{"formula": "gaseous B(GeH3)Cl2", "xc": "PBE0-D3(BJ)", "B-Ge bond distance, center to ligand [Å]": 2.059, "B-Cl bond distance, center to ligand [Å]": 1.742, "q_IAO of the central B [e]": -0.03, "net Bader charge on the B center [e]": 1.22}